First-principles data

When PrIF₂ in R3̄m is calculated with r²SCAN+rVV10 (on a learned potential's structures, which DFT didn't relax again where its forces were small, with any size correction from that potential's own relaxations), the F vacancy migration barrier along the lowest-energy path is 0.32 eV.
When the (1 0 0) surface of Ag₂CdO₄ in Fd3̄m is calculated with DFT (r2SCAN) (remark: perhaps lowered by a distortion), the surface energy per unit area is 0.52 J m⁻².
We ran r²SCAN+rVV10 on Ca3BiI3 in Pmmm and found that its shear modulus μ is 15 GPa and its modulus of elasticity in tension is 38 GPa.
We ran DFT (r2SCAN) on LiNb₂O₄N in Cmcm and found that its density is 4.49 g/cc and its cohesive energy per atom is 6.25 eV per atom.
We ran RPBE on the (1 1 1) surface of C15b Laves phase MgCu₄Sn and found that its oxygen adsorption energy calculated with the RPBE functional is 0.40 eV, its *CO adsorption energy ΔE from RPBE is -0.88 eV and its E_ads(O) − E_ads(CO) (RPBE) is 1.27 eV.
We ran DFT (r2SCAN) on Ge₂MoN₄ in P6₃/mmc and found that its shear modulus μ is 71 GPa and its modulus of elasticity in tension is 171 GPa.
We ran hybrid DFT (HSE06) on mercury titanate in R3̄c and found that its computed smallest direct band-gap energy Eg,dir is 2.86 eV, its density is 8.71 g/cc and its E_compound − E_competing phases is 102 meV/atom.
When Zr₆Ru₄In₃ in I4/mmm is calculated with DFT-PBEsol, the net magnetic moment μ is 0.00 μB per atom.
When the (111) surface of Lu8Hf6O23 in P1 is calculated with DFT (r2SCAN) (remark: may be polar), the surface energy per unit area is 1.05 J m⁻².
When K₇AsS₂ in Cmcm (against: water) is calculated with DD-RSH-CAM, the bandgap calculated with the DD-RSH-CAM functional is 2.27 eV.
We ran r²SCAN+rVV10 on Cs₄Nb₂₀S₄₁ in R3m and found that its formation energy per atom is -1.30 eV per atom.
When Zr₂₃Sn₈RuO₆₄ in P4̄2m is calculated with DFT (r2SCAN), the net magnetic moment μ is 0.00 μB per atom.
When ordered In₀.₅Al₀.₅Se₀.₃₇₅S₀.₆₂₅ in Cc is calculated with DFT (r2SCAN), the net magnetic moment μ is 0.00 μB per atom.
We ran r²SCAN+rVV10 on K2Au2TiTe4 in P42/mcm and found that its volume per atom is 31.1 Å^3/atom.
We ran the study of a defect (r²SCAN, along one configuration coordinate) on N on O's site in CaAl12O19 in P63/mmc and found that its defect Huang-Rhys factor S is 19.8 and its RT width of the acceptor PL band is 0.88 eV.
When Lu₃Fe₅O₁₂ in Ia3̄d is calculated with r²SCAN+U, the density is 7.15 g/cc and the E_compound − E_competing phases is 10 meV/atom. As measured, it has a density of 7.14 g/cm³ (garnet, X-ray density).
We ran DFT (r2SCAN) on Ti₅Re₂O₁₄ in P2₁/c and found that its volume per atom is 10.6 Å^3/atom.
When CaAl in Pnma is calculated with DFT (r2SCAN), the net magnetic moment μ is 0.00 μB per atom.
We ran r²SCAN+rVV10 on CsRbSiTe3 in P-1 and found that its net magnetic moment μ is 0.00 μB per atom.
When Ga2SiO5 in P21/m is calculated with hybrid DFT (HSE06), the computed band gap is 5.45 eV.
When CdP₂O₆N₂H₆ in P2₁ is calculated with r²SCAN+D4, the K0 is 40 GPa.
We ran DFT-PBEsol on Ac₃Ni₄Rh₂B₆C₃ in I4/mmm and found that its formation energy per atom is -0.42 eV per atom.
We ran r²SCAN+rVV10 on Bi2GeTe4 in R-3m and found that its K0 is 32 GPa.
When Pr₄Ru₃Rh₁₂Hg₉B₈ in P6mm is calculated with DFT (r2SCAN) (remark: 4f moments left out), the net magnetic moment μ is 0.00 μB per atom.
We ran the study of a defect (r²SCAN+rVV10, against HSE06's band edges) on interstitial H in Ba3SnS in Pnma and found that its energy of formation of the defect with the Fermi energy at the gap centre, in the growth limit that favours it is 0.39 eV.
We ran r²SCAN+rVV10 on the (0 1 2) surface of H₂BPO₅ in P1 and found that its surface energy per unit area is 0.61 J m⁻².
When BeSiO₃ in Ibam is calculated with DFT (r2SCAN), the formation energy per atom is -2.99 eV per atom.
We ran DD-r²SCANH with spin-orbit coupling on ScInI₆ in R3 and found that its smallest vertical gap relative to the band gap Eg, both from DD-r2SCANH is 0.06 eV.
When W₈Co₈Si₇ in Pm (nonmagnetic calculation) is calculated with DFT (r2SCAN), the volume per atom is 12.5 Å^3/atom.
We ran DFT (r2SCAN) on Pt3Ag in Cmmm and found that its net magnetic moment μ is 0.00 μB per atom.
When Ba₆O in R3̄ is calculated with r²SCAN+rVV10, the computed band gap is 0.00 eV.
When the (0 0 1) surface of MgRuSi in P4/nmm (sites: 1) is calculated with RPA, on RPBE's structures, the hydrogen adsorption energy in the random phase approximation is -0.38 eV, the CO adsorption energy (RPA) is -0.48 eV and the E_ads(H) − E_ads(CO) (RPA) is 0.10 eV.